1. a free-standing (001) film of 4 cation layers cut from monoclinic (P21/c) ZrO2, bare: r²SCAN+rVV10 (remark: not checked against measurements) interlayer spacing between cation layers 1 and 2 (numbered from the surface, averaged over both faces) 2.667 Å, interlayer spacing between cation layers 2 and 3 (numbered from the surface, averaged over both faces) 2.669 Å
2. Pca2_1 HfO₂ (111) slab in vacuum (5 cation layers), polar axis c, in-plane lattice relaxed, with areas as cut, with 1 × (OH⁻ added on the positive face and H⁺ added on the negative face) per 45 Å² cell: r²SCAN+rVV10 (remark: not checked against measurements) cation sublattice layer spacing L1–L2 (L1 at the positive face of the polarization P) 2.983 Å, cation sublattice layer spacing L2–L3 (L1 at the positive face of the polarization P) 2.967 Å, cation sublattice layer spacing L3–L4 (L1 at the positive face of the polarization P) 2.979 Å, cation sublattice layer spacing L4–L5 (L1 at the positive face of the polarization P) 2.964 Å